DFT-r2SCAN run on low-density amorphous InGaZnO₄ (5.53 g/cm³), Zn atom (bonded to 4 O; 3.43 Å from the defect) at an O vacancy holding two H (charge 0; as two H on metals; the missing O was bonded to 1 In, 1 Ga and 1 Zn; nearest metals Zn at 2.6 Å, In at 2.6 Å, Ga at 2.7 Å, Zn at 2.9 Å and Zn at 3.2 Å) (remark: not checked against measurements; a learned potential made the glass; with the core hole its sign may differ) finished: initial-state contribution to the Zn 1s binding energy shift from the average over Zn atoms in the defect-free film = 0.15 eV, initial-state Zn 1s core-level shift (CLS) from the same atom's binding energy in the pristine structure = 0.02 eV